{"compound": "Ca2IrB", "space_group": "No. 160", "system": "Al incorporated on the B sublattice, 1 out of 13", "method": "r²SCAN+SOC", "density of states N(E) averaged over approximately EF ± 0.4 eV [states/eV per atom]": 0.550}
{"compound": "W3SnS7Se", "space_group": "No. 156", "system": "Bi incorporated on the S sublattice (site 7 of 7), 1 out of 21", "method": "GFN1-xTB (tight binding)", "remark": "doubtful: it relaxed to a cell whose proportions differ from the given one's by over 8%", "density of states N(E) averaged over approximately EF ± 0.4 eV [states/eV per atom]": 0.171}
{"compound": "Zr2V2Cu3AgGa8", "space_group": "No. 42", "method": "HSE", "remark": "doubtful: the cells may be in different spin or electronic states, so their differences needn't come from the stated change", "density of states N(E) averaged over approximately EF ± 0.4 eV [states/eV per atom]": 0.410, "energy of mixing ΔE_mix (reference states: ZrVCu2Ga4 and ZrVAg2Ga4, both in space group P4mm) [meV atom⁻¹]": 34.57}
{"compound": "BaCaCu2Si2", "space_group": "No. 164", "system": "neutral native Ca interstitial, 24 atoms per supercell", "method": "GGA-PBEsol", "density of states N(E) averaged over approximately EF ± 0.4 eV [states/eV per atom]": 0.523}
{"compound": "Ag5Al", "space_group": "P4/mmm", "system": "neutral Al interstitial, 24-atom cell", "method": "HSE", "density of states N(E) averaged over approximately EF ± 0.4 eV [states/eV per atom]": 0.202}
{"compound": "SrRuNiSi2", "space_group": "No. 119", "method": "r²SCAN", "density of states N(E) averaged over approximately EF ± 0.4 eV [states/eV per atom]": 0.395}
{"compound": "Ta4Cr3", "space_group": "No. 191", "system": "neutral Cr vacancy, 28 atoms per supercell", "method": "GGA-PBEsol", "density of states N(E) averaged over approximately EF ± 0.4 eV [states/eV per atom]": 1.001}
{"compound": "A15 Cr3Pt", "system": "Sn incorporated on the Pt sublattice, x_Sn = 25%", "method": "GGA-PBEsol", "density of states N(E) averaged over approximately EF ± 0.4 eV [states/eV per atom]": 1.150}